{"formula": "rhombohedral scandium iodide (ScI3)", "sg": "R-3", "case": "point defect Cu_i", "xc": "r2SCAN+rVV10 with HSE06 band edges", "remark": "further charges may be stable", "transition level above valence band (+2/+1) [eV]": 0.18, "transition level below conduction band (+2/+1) [eV]": 2.86, "transition level above valence band (+1/0) [eV]": 2.44, "transition level below conduction band (+1/0) [eV]": 0.60}